DFT results

Compound, Space group, Theory, Remark, Result
trigonal ZrP₂O₆F₂, No. 164, AK13, doubtful, hole mass (harmonic mean over directions) 2.838 m_e
rhombohedral ZnCo₄Hf₃, No. 166, DFT (PBEsol), without LO-TO splitting, top optical phonon 217 cm-1
trigonal BaSbAsO₆, No. 149, r2SCAN meta-GGA, without LO-TO splitting, top optical phonon 701 cm-1
Ga4NAs2P, R3m, HSE06 hybrid DFT, -, density of states within about 0.2 eV of the Fermi level 0.039 states/eV per atom